HSE gives an O atom (bonded to 2 Si at 1.62 to 1.65 Å with an angle of 135°; 3.3 Å from the defect's centre; 1.1 Å into the amorphous SiO2 from the interface) at a Si vacancy (charge 0; 2.0 Å into the Si0.75Ge0.25 from the interface) in a stack of film of SiO2 on (001) Si0.75Ge0.25 fully strained to Si (remark: one small model of the interface; the alloy is an ordered stand-in; atoms move off their sites) an O IAO charge (ground state) of -0.92 e.
HSE gives an O atom (bonded to 1 Zr at 1.91 Å and 1 Hf at 1.95 Å with an angle of 154°; 2.2 Å from the defect's centre; 0.8 Å into the orthorhombic Hf0.5Zr0.5O2 from the interface) at an O vacancy (charge +2; 3.0 Å into the orthorhombic Hf0.5Zr0.5O2 from the interface) in a stack of (100)-oriented orthorhombic Hf0.5Zr0.5O2 on amorphous SiO2 (remark: one small model of the interface; the alloy is an ordered stand-in) an O IAO charge (ground state) of -0.70 e.
HSE predicts that an O atom (bonded to 3 Al at 1.73 to 1.86 Å; 2.4 Å from the defect's centre; 2.7 Å into the amorphous Al2O3 from the interface) at an O vacancy (charge 0; 4.4 Å into the amorphous Al2O3 from the interface) in a stack of amorphous Al2O3 on β-Ga2O3(-201) (remark: one small model of the interface; the glass has partly ordered) has an O IAO charge (ground state) of -0.91 e.
HSE gives an added O atom (bonded to 2 Si at 1.61 to 1.64 Å with an angle of 140°; 0.1 Å into the amorphous SiO2 from the interface) at an N dangling bond (backed by two Si) with O in place of the N (charge 0; 0.1 Å into the amorphous SiO2 from the interface) in a stack of nitrided Si(110)/SiO2 stack (remark: one small model of the interface) an O IAO charge (ground state) of -0.90 e.
HSE predicts that an O atom (bonded to 2 In at 2.06 to 2.10 Å and 1 Hf at 2.17 Å; 4.1 Å from the defect's centre; 1.4 Å into the amorphous In2O3 from the interface) at Al on In's site with added H (charge +1; 1.0 Å into the amorphous HfO2 from the interface) in a stack of amorphous HfO2/amorphous In2O3 heterostructure (remark: one small model of the interface) has an O IAO charge (ground state) of -0.83 e.
HSE gives an O atom (bonded to 1 H at 1.00 Å, 1 Ga at 1.84 Å and 1 Zn at 2.02 Å; bonded to the added H; 0.7 Å into the amorphous InGa3Zn2O8 from the interface) at N on O's site with added H (charge +4; spin moment 2 μB; 0.4 Å into the amorphous InGa3Zn2O8 from the interface) in a stack of amorphous Al2O3/amorphous InGa3Zn2O8 heterostructure (remark: one small model of the interface; includes a wider rearrangement of the stack; an unsure alignment) an O IAO charge (ground state) of -0.86 e.
HSE predicts that an O atom (bonded to 2 Hf at 1.89 to 2.01 Å with an angle of 116°; 2.7 Å from the defect's centre; 0.3 Å into the monoclinic HfO2 from the interface) at interstitial H (charge -1; 0.4 Å into the monoclinic HfO2 from the interface) in a stack of amorphous SiO2 with a monoclinic HfO2(001) overlayer (remark: one small model of the interface) has an O IAO charge (ground state) of -0.69 e.
HSE gives an O atom (bonded to 1 H at 1.04 Å and 2 Ga at 1.84 to 1.98 Å; bonded to the added H; 4.6 Å into the amorphous InGaZnO4 from the interface) at a Ga vacancy with added 3 H (charge 0; 3.0 Å into the amorphous InGaZnO4 from the interface) in a stack of amorphous SiO2/amorphous InGaZnO4 heterostructure (remark: one small model of the interface; includes a wider rearrangement of the stack; an unsure alignment; atoms move off their sites) an O IAO charge (ground state) of -0.76 e.
HSE predicts that an O atom (bonded to 1 H at 0.97 Å, 1 Ga at 1.95 Å, 1 Hf at 2.25 Å and 1 In at 2.29 Å; bonded to the added H; 2.0 Å into the amorphous InGa3Zn2O8 from the interface) at a Ga vacancy with added 3 H (charge 0; 2.5 Å into the amorphous InGa3Zn2O8 from the interface) in a stack of amorphous HfO2/amorphous InGa3Zn2O8 heterostructure (remark: one small model of the interface) has an O IAO charge (ground state) of -0.72 e.
HSE gives an O atom (bonded to 1 Al at 1.75 Å and 2 Zr at 2.09 to 2.13 Å; 2.3 Å from the defect's centre; 0.4 Å into the amorphous Al2O3 from the interface) at an O vacancy (charge 0; 2.0 Å into the amorphous Al2O3 from the interface) in a stack of amorphous ZrO2 on amorphous Al2O3 (remark: one small model of the interface) an O IAO charge (ground state) of -0.83 e.
HSE gives an O atom (bonded to 1 H at 0.99 Å and 2 Al at 1.86 to 1.87 Å; bonded to the added H; 1.3 Å into the amorphous Al2O3 from the interface at the N face (000-1) of GaN) at interstitial H (charge +1; 2.1 Å into the amorphous Al2O3 from the interface at the N face (000-1) of GaN) in a stack of Al2O3 on GaN(0001) (remark: one small model of the interface; the glass has partly ordered; includes a wider rearrangement of the stack) an O IAO charge (ground state) of -0.79 e.
HSE predicts that an O atom (bonded to 1 C at 1.30 Å and 1 In at 2.22 Å with an angle of 110°; bonded to the added C; 1.4 Å into the amorphous In3GaZn2O8 from the interface) at C on O's site with added H (charge +7; 0.6 Å into the amorphous In3GaZn2O8 from the interface) in a stack of amorphous Al2O3/amorphous In3GaZn2O8 heterostructure (remark: one small model of the interface; includes a wider rearrangement of the stack; an unsure alignment; atoms move off their sites) has an O IAO charge (ground state) of -0.57 e.